Simulation summary

formula; symmetry; case; measured; method; remark; result
ordered Mg₀.₂₅Cd₀.₅Hg₀.₂₅S₀.₂₅Se₀.₇₅; Pm; -; -; LAK; -; "directionally averaged hole effective mass (harmonic mean) 0.331 mₑ; formation energy referenced to the Amm2 phases of Cd₃HgSSe₃ and Mg₃HgSSe₃ 2.833 meV per atom"
monoclinic NiP₂; -; +1.5% biaxial strain in the (010) plane; -; GAM; without LO-TO splitting; highest Γ-point phonon frequency 471 cm-1
Cs2HOCl; P21/m; on the lattice of Rb2HOCl; -; DFT-r2SCAN; -; "mean distance to the closest neighbouring atom 2.115 Å; average Cs-site bond length (first coordination sphere) 3.007 Å"
Ga₂AgZr; P4/mmm; -; -; PBEsol+SOC; -; density of states N(E) averaged over approximately EF ± 0.2 eV 0.363 states/eV per atom
L10 PdMn; P4/mmm; -; PdMn (CuAuI type, P4/mmm): ordered moment = 4.4 μB (for Mn, 298 K, neutron diffraction); DFT (LDA); -; "density of states N(E) averaged over approximately EF ± 0.4 eV 0.518 states/eV per atom; largest on-site spin moment 3.600 Bohr magnetons"
ZrBaSb₂O₈; P3̄m1; -; -; DFT-r2SCAN; -; wavenumber of the lowest-lying optical phonon at the Brillouin zone centre (negative if imaginary) -64.27 cm-1
In₃ZnAg₄La₂; Amm2; -; -; DFT-HSE06; -; theoretical energy gap 0.00 eV
Fe₂CaSi₂; Fmmm; -; -; BEEF-vdW; doubtful; volume per atom 15.4 A^3/atom
MgSrBaP₂; Cm; -; -; GW (G0W0 from HSE06); -; theoretical energy gap 1.98 eV
BAl₂P₂As; I4̄m2; -; -; DFT-r2SCAN; -; "mass density 3.087 g/cm³; mean distance to the closest neighbouring atom 2.236 Å; lattice parameter a 3.656 Å; cell length c 16.23 Å; avg. NN distance at the B site (4 neighbors) 2.121 Å"
Li₂Be₂PBi; P4mm; -; -; PET-OMAD-S (machine-learned potential); -; "stiffness matrix element C44 29.93 GPa; νH 0.309; longitudinal wave velocity of the polycrystalline aggregate 4.018 km/s; polycrystalline transverse sound velocity 2.112 km/s; Debye temperature derived from elastic moduli 280.4 K"
LiIBr₂; P6₃/mmc; -2% uniaxial strain along [1-100]; -; revPBE0; -; theoretical lowest direct bandgap 2.456 eV
Cd3In3P3SeS2; Cm; -; -; DFT-HSE06; -; "mean interatomic distance between sulfur and its 4 nearest neighbouring atoms 2.569 Å; mean interatomic distance between selenium and its 4 nearest neighbouring atoms 2.663 Å"
TlLaSTe; R3m; -; -; r2SCAN+SOC; -; volume per atom 33.7 A^3/atom
ZnO; P6₃mc; -0.5% biaxial strain in the (11-20) plane; -; DFT-PBEsol; without LO-TO splitting; highest Γ-point phonon frequency 544 cm-1
marcasite FeS2; Pnnm; at 2 GPa; -; WC; -; theoretical lowest direct bandgap 1.166 eV
Sn₃RhIr₂Mg₃; P6̄2m; on the lattice of Mg3Ir2RhGa3; -; DFT-r2SCAN; -; "phonon contribution to the basal-plane electrical resistivity at 300 K 10.30 μΩ·cm; phonon-limited resistivity along the c axis at 300 K 24.58 μΩ·cm; e-ph coupling constant 0.271; mean free path le of conduction electrons at 300 K 15.34 nm"
V₃Ti₂CN₄; P6̄m2; -; -; PET-OMat-S (machine-learned potential); -; "stiffness matrix element C44 128.3 GPa; νH 0.244; longitudinal wave velocity of the polycrystalline aggregate 9.819 km/s; polycrystalline transverse sound velocity 5.713 km/s; Debye temperature derived from elastic moduli 900.5 K"
Be2SrAs2; P-3m1; -; -; DFT-r2SCAN; -; directionally averaged hole effective mass (harmonic mean) 0.235 mₑ
VW₂C₂Si; Amm2; -; -; optPBE-vdW; doubtful: it includes the strain energy of another functional's geometry; formation energy per atom -0.08 eV atom⁻¹
AlZn₇; P6̄m2; -; -; DFT-r2SCAN; -; density of states N(E) averaged over approximately EF ± 0.2 eV 0.184 states/eV per atom
BaTaP2; R-3m; -; -; DFT-r2SCAN; -; "density of states N(E) averaged over approximately EF ± 0.2 eV 0.548 states/eV per atom; mean Fermi velocity ⟨vF⟩ 4.356 10⁵ m/s"
ordered Mg₀.₅Zn₀.₅O; P6̄m2; at 2 GPa; Mg0.5Zn0.5O (alloy): band gap = 4.5 eV (film); Hartree-Fock; -; theoretical energy gap 11.68 eV
NaGeH₃; P2₁/m; -; -; SG4; -; formation energy per atom -0.01 eV atom⁻¹
Hg₅ZnSe₄Te₂; P3m1; -; -; PBEsol+D3; -; formation energy per atom -0.17 eV atom⁻¹
Zn₅MgSSe₅; Pm; -; -; MN15-L; -; theoretical energy gap 2.36 eV
InBa₃O; Pm3̄m; -; -; DFT-PBEsol; without LO-TO splitting; highest Γ-point phonon frequency 145 cm-1
ZnSn₂PbS₄; Cm; -; -; HSEsol; -; incompressibility 34 GPa
Zr2MgAl; Cmmm; -; -; MS-PBEl; -; volume per atom 20.6 A^3/atom
V₂TiTaN₄; Pmm2; -; -; DFT-PBEsol; -; incompressibility 330 GPa
Li₂SiN₂; I4/mmm; -; -; DFT (LDA); without LO-TO splitting; highest Γ-point phonon frequency 1280 cm-1
CrWB₂; Amm2; -; -; PET-OMat-S (machine-learned potential); -; wavenumber of the lowest-lying optical phonon at the Brillouin zone centre (negative if imaginary) 216.5 cm-1